First-principles data

In experiments on unstrained BaTiO3 (phase not stated), the electron mass is 10 m_e (smallest effective mass, slightly oxygen-deficient). GLLB-SC gives rhombohedral barium titanium oxide (biaxially strained by +2.4% in the (0001) plane) a mean electron effective mass of 2.48 electron masses. PBE+D3(BJ) predicts that ordered Cs0.25K0.75Cl (space group R-3m) (-2.4% [11-20] uniaxial strain, lateral dimensions fixed) has a mean electron effective mass of 0.44 electron masses.